formula	system	functional	remark	initial-state O 1s binding-energy shift (relative to its element's mean in the defect-free film) [eV]	initial-state O 1s binding-energy shift (relative to the same atom without the defect) [eV]
a-Ga2O3	O atom (bonded to 3 Ga; 3.90 Å from the defect) at interstitial H (charge +1; as a hydroxyl; nearest metals Ga at 2.4 Å, Ga at 2.4 Å, Ga at 2.6 Å, Ga at 2.7 Å and Ga at 3.4 Å)	r2SCAN	not checked against measurements; a learned potential made the glass; without the cell's charged background, about 0.2 eV higher per unit of positive charge; with the core hole its sign may differ	0.20	0.35
InGaZnO4 (amorphous, low density, 4.75 g/cm³)	O atom (bonded to 2 Ga and 1 Zn; to 2 Ga and 2 Zn without the defect; 3.39 Å from the defect) at two interstitial H from a split H2 (charge 0; as one H on metal and a hydroxyl; the metals nearest to either H are Zn at 1.6 Å, Ga at 2.5 Å, Zn at 2.5 Å, Ga at 3.2 Å and In at 3.7 Å)	r2SCAN	not checked against measurements; a learned potential made the glass; with the core hole its sign may differ	0.15	0.24
indium gallium oxide (amorphous, 3 In per 1 Ga)	O atom (bonded to 4 In; 3.44 Å from the defect) at an O vacancy (charge 0; the missing O was bonded to 3 In and 1 Ga; nearest metals In at 1.8 Å, In at 2.0 Å, Ga at 2.1 Å, In at 2.7 Å and Ga at 3.7 Å)	r2SCAN	not checked against measurements; a learned potential made the glass; it may ionize in a larger cell; with the core hole its sign may differ	0.08	-0.06
indium gallium oxide (amorphous, 1 In per 1 Ga)	O atom (bonded to 4 In; 3.26 Å from the defect) at interstitial H (charge -1; as H on metal; nearest metals In at 1.8 Å, In at 2.1 Å, In at 3.1 Å, Ga at 3.3 Å and Ga at 3.3 Å)	r2SCAN	not checked against measurements; a learned potential made the glass; usually not the lowest form at this charge; includes a lasting rearrangement of the glass; without the cell's charged background, about 0.2 eV higher per unit of positive charge; with the core hole its sign may differ	0.13	-0.03
amorphous indium gallium zinc oxide with an atomic ratio of In:Ga:Zn = 2:3:1	O atom (bonded to 1 In and 3 Ga; 2.95 Å from the defect) at an O vacancy holding two H (charge +2; as one H on metal and a hydroxyl; the missing O was bonded to 1 In, 2 Ga and 1 Zn; nearest metals Ga at 1.8 Å, Ga at 2.3 Å, In at 2.4 Å, Zn at 2.8 Å and Ga at 3.4 Å)	r2SCAN	not checked against measurements; a learned potential made the glass; without the cell's charged background, about 0.2 eV higher per unit of positive charge; with the core hole its sign may differ	0.27	-0.03
amorphous indium gallium zinc oxide with an atomic ratio of In:Ga:Zn = 1:2:1	O atom (neighbours Ga at 1.86 Å (which has 5 O), Ga at 1.90 Å (4 O), Zn at 2.03 Å (5 O); 2.73 Å from the defect) at interstitial H (charge -1; as H on metal; nearest metals Ga at 1.6 Å, Ga at 1.8 Å, Ga at 2.8 Å, In at 3.0 Å and Ga at 3.2 Å)	r2SCAN	not checked against measurements; a learned potential made the glass; usually not the lowest form at this charge; without the cell's charged background, about 0.2 eV higher per unit of positive charge; with the core hole its sign may differ	-0.57	-0.40
amorphous In-Ga-Zn oxide (In:Ga:Zn = 1:4:1)	O atom (bonded to 3 Ga and 1 Zn; 2.89 Å from the defect) at an O vacancy (charge +2; the missing O was bonded to 1 In, 2 Ga and 1 Zn; nearest metals In at 2.4 Å, Ga at 2.5 Å, Zn at 2.7 Å, Ga at 2.8 Å and Zn at 3.2 Å)	r2SCAN	not checked against measurements; a learned potential made the glass; includes a lasting rearrangement of the glass; without the cell's charged background, about 0.2 eV higher per unit of positive charge; with the core hole its sign may differ	0.13	0.02
indium gallium oxide (amorphous, 1 In per 2 Ga)	O atom (bonded to 4 Ga; 2.77 Å from the defect) at an O vacancy holding one H (charge +1; as H on metal; the missing O was bonded to 1 In and 2 Ga; nearest metals Ga at 1.8 Å, Ga at 1.9 Å, In at 2.1 Å, Ga at 3.0 Å and Ga at 3.3 Å)	r2SCAN	not checked against measurements; a learned potential made the glass; without the cell's charged background, about 0.2 eV higher per unit of positive charge; with the core hole its sign may differ	0.66	0.13
amorphous indium gallium zinc oxide with an atomic ratio of In:Ga:Zn = 3:1:1	O atom (bonded to 2 In and 2 Zn; 2.36 Å from the defect) at an O vacancy holding one H (charge -1; as H on metal; the missing O was bonded to 2 In and 2 Zn; nearest metals Zn at 1.7 Å, In at 1.9 Å, Zn at 2.2 Å, In at 2.4 Å and Zn at 3.3 Å)	r2SCAN	not checked against measurements; a learned potential made the glass; it may ionize in a larger cell; metals trap two of the electrons, and in HSE06 such forms are almost never as stable as charge +1; without the cell's charged background, about 0.2 eV higher per unit of positive charge; with the core hole its sign may differ	0.08	-0.17
gallium zinc oxide (amorphous, 1 Ga per 1 Zn)	O atom (bonded to 4 Zn; 2.69 Å from the defect) at interstitial H (charge -1; as H on metal; nearest metals Zn at 1.7 Å, Ga at 1.8 Å, Zn at 2.6 Å, Ga at 2.7 Å and Zn at 2.7 Å)	r2SCAN	not checked against measurements; a learned potential made the glass; usually not the lowest form at this charge; without the cell's charged background, about 0.2 eV higher per unit of positive charge; with the core hole its sign may differ	-0.63	-0.06
amorphous indium gallium zinc oxide with an atomic ratio of In:Ga:Zn = 1:1:4	O atom (bonded to 4 Zn; 3.49 Å from the defect) at an O vacancy holding one H (charge -1; as H on metal; the missing O was bonded to 1 In and 2 Zn; nearest metals Zn at 1.6 Å, Zn at 1.8 Å, In at 1.8 Å, Zn at 2.8 Å and In at 2.9 Å)	r2SCAN	not checked against measurements; a learned potential made the glass; metals trap two of the electrons, and in HSE06 such forms are almost never as stable as charge +1; without the cell's charged background, about 0.2 eV higher per unit of positive charge; with the core hole its sign may differ	0.51	-0.12
amorphous indium gallium zinc oxide with an atomic ratio of In:Ga:Zn = 2:1:3	O atom (bonded to 4 Zn; 3.77 Å from the defect) at interstitial H (charge +1; as a hydroxyl; nearest metals Zn at 2.5 Å, Zn at 2.5 Å, Zn at 2.6 Å, In at 2.7 Å and In at 3.2 Å)	r2SCAN	not checked against measurements; a learned potential made the glass; includes a lasting rearrangement of the glass; without the cell's charged background, about 0.2 eV higher per unit of positive charge; with the core hole its sign may differ	0.36	0.06
gallium zinc oxide (amorphous, 5 Ga per 1 Zn)	O atom (bonded to 2 Ga and 1 Zn; 2.50 Å from the defect) at an O vacancy (charge +2; the missing O was bonded to 3 Ga; nearest metals Ga at 2.3 Å, Ga at 2.3 Å, Ga at 2.9 Å, Ga at 3.0 Å and Zn at 3.3 Å)	r2SCAN	not checked against measurements; a learned potential made the glass; includes a lasting rearrangement of the glass; without the cell's charged background, about 0.2 eV higher per unit of positive charge; with the core hole its sign may differ	-0.11	0.47
indium zinc oxide (amorphous, 1 In per 1 Zn)	O atom (neighbours Zn at 1.95 Å (which has 4 O), Zn at 1.97 Å (4 O), In at 2.09 Å (6 O), In at 2.47 Å (5 O); 2.95 Å from the defect) at an O vacancy holding one H (charge +1; as H on metal; the missing O was bonded to 1 In and 2 Zn; nearest metals Zn at 1.7 Å, Zn at 1.9 Å, In at 2.2 Å, Zn at 3.3 Å and Zn at 3.5 Å)	r2SCAN	not checked against measurements; a learned potential made the glass; without the cell's charged background, about 0.2 eV higher per unit of positive charge; with the core hole its sign may differ	0.15	0.54
amorphous indium gallium zinc oxide with an atomic ratio of In:Ga:Zn = 5:1:6	O atom (bonded to 1 In and 3 Zn; 3.97 Å from the defect) at interstitial H (charge +1; as a hydroxyl; nearest metals Zn at 2.4 Å, Ga at 2.6 Å, Zn at 2.6 Å, Zn at 2.7 Å and In at 2.8 Å)	r2SCAN	not checked against measurements; a learned potential made the glass; without the cell's charged background, about 0.2 eV higher per unit of positive charge; with the core hole its sign may differ	0.07	0.01
amorphous In-Zn oxide (In:Zn = 5:1)	O atom (bonded to 4 In; 2.77 Å from the defect) at an O vacancy (charge +2; the missing O was bonded to 3 In and 1 Zn; nearest metals In at 2.2 Å, In at 2.3 Å, Zn at 2.7 Å, In at 2.7 Å and In at 3.4 Å)	r2SCAN	not checked against measurements; a learned potential made the glass; without the cell's charged background, about 0.2 eV higher per unit of positive charge; with the core hole its sign may differ	-0.01	0.04